First-principles data

crystal, symmetry, case, functional, remark, result
MnCoPdNi, Pmm2, -1% biaxial strain in the (010) plane, SevenNet-l3i5 (machine-learned potential), doubtful: it relaxed to a cell whose proportions differ from the given one's by over 8%, energy relative to the unstrained structure 0.874 meV per atom; mean biaxial stress (tension positive) -1.212 GPa
ScInAlN3, P3m1, -0.75% biaxial strain in the (10-10) plane, MACE-MPA-0 (machine-learned potential), -, energy relative to the unstrained structure 1.553 meV per atom; mean biaxial stress (tension positive) -3.041 GPa
Li2HOI, Pnma, sheared by +5.4% between the [100] and [010] axes, RPBE, -, energy relative to the unstrained structure 0.892 meV per atom; shear component of the stress tensor 0.254 GPa
AlGaSc2S6, R3, uniaxially strained by +2% along [0001], DFT (PBEsol), -, energy relative to the unstrained structure 2.172 meV per atom; σ_uniaxial (tensile > 0) 1.821 GPa